First-principles data

Compound  System  Theory  Remark  Initial-state chemical shift of the O 1s binding energy from its mean in the defect-free film [eV]  O 1s binding energy shift in the initial-state approximation, relative to the same atom without the defect [eV]
a-InGaZnO4 cooled at a rate of 3 × 10¹² K/s  O atom (bonded to 2 In, 1 Ga and 1 Zn; 3.65 Å from the defect) at interstitial H (charge +1; as a hydroxyl; nearest metals Zn at 2.5 Å, In at 2.6 Å, Ga at 2.9 Å, Zn at 2.9 Å and Zn at 3.1 Å)  r²SCAN  not checked against measurements; a learned potential made the glass; includes a lasting rearrangement of the glass; without the cell's charged background, about 0.2 eV higher per unit of positive charge; with the core hole its sign may differ  0.26  -0.04